| Formula | Space group | System | Theory | Remark | E_form [eV] |
|---|---|---|---|---|---|
| Sr2NiSi3 | No. 25 | neutral Si-site vacancy (next to 2 Ni and 1 Si), 24-atom cell, chemical potentials of the pure elements | MS1 | doubtful: it includes the strain energy of another functional's geometry | 2.1 |
| Th3P4-type Th3Sb4 | - | neutral Sb-site vacancy, 28-atom supercell, Sb-rich conditions | DFT-PBEsol | doubtful | 2.7 |